First-principles data

[transition-state theory on ωB97M-V//r²SCAN+rVV10] methylated amorphous SiO2 (a model of SiOCH), with 2.8 Si-CH3 and 1.4 OH per nm², carrying the product of O-H* + Ru(dmbd)(CO)3 → O-Ru(CO)3(dmbd·H)*, reaction Ru(CO)3(dmbd·H)* + H2 → RuH(CO)3(dmbd·H)* + H* (with that H on an atom that held the fragment), 1.45 nm² cell, gas at 10 Pa (remark: not checked against measurements; one patch of a glass that a learned potential made; the slab may have a lower form; with estimated vibrations): log10[k(250 °C)/s⁻¹] for the adsorbed precursor state reacting = -1.0